trigonal AgLiClBr (space group P3m1) by PBEsol => electron band mass 0.34 m0
bismuth telluride iodide, 2D slab by r²SCAN => electron band mass 0.21 m0